First-principles data

TaWSe4, 2D sheet by r²SCAN+rVV10 -> work function Φ 5.5 eV